{"compound": "gas-phase reaction Ru(Me-amd)2(CO)2 → RuH(Me-amd)(CO)2 + CH3NC(CH3)NCH2", "system": "Me-amd: N,N'-dimethylacetamidinate", "method": "ωB97M(2)//PBE0-D3(BJ)", "remark": "not checked against measurements", "reaction enthalpy at 298 K [kJ mol⁻¹]": 205.5}
{"compound": "the gas-phase reaction SiI3N(CH3)2 → SiI2N(CH3)2 + I", "method": "CCSD(T)//PBE0-D3(BJ)", "reaction enthalpy at 298 K [kJ mol⁻¹]": 285.7}
{"compound": "the gas-phase ligand exchange TaI5 + Al(CH3)2Cl → TaClI4 + Al(CH3)2I", "method": "PW6B95-D3(BJ)//ωB97X-D3(BJ)", "remark": "not checked against measurements", "enthalpy of reaction at 298 K [kJ mol⁻¹]": 1.7}
{"compound": "the gas-phase ligand exchange NbBr5 + AlI3 → NbBr4I + AlBrI2", "method": "PW6B95-D3(BJ)//ωB97X-D3(BJ)", "remark": "not checked against measurements", "enthalpy of reaction at 298 K [kJ mol⁻¹]": -3.6}